Calculated properties

[HSE06] hexagonal La2O3 (space group P-3m1), Sb on La's site, charge +1, spin 1/2, about C3v symmetry, nucleus: Sb with 4 O at 1.99 Å, part of the defect and with the most spin (remark: this charge is never the stable one; the isotropic part lacks core polarization): smallest-magnitude principal value of the ¹²¹Sb hyperfine tensor = 7623 MHz, ¹²¹Sb HFC tensor principal value (intermediate in magnitude) = 7623 MHz, largest-magnitude principal value of the ¹²¹Sb hyperfine tensor = 8216 MHz
[HSE06] 3C-GaP, Sb replacing Ga, charge -1, spin 1/2, about C3v symmetry, nucleus: Sb with 3 P at 2.59 Å, part of the defect and with the most spin (remark: the isotropic part lacks core polarization): smallest-magnitude principal value of the ¹²¹Sb hyperfine tensor = 2320 MHz, ¹²¹Sb HFC tensor principal value (intermediate in magnitude) = 2320 MHz, largest-magnitude principal value of the ¹²¹Sb hyperfine tensor = 3099 MHz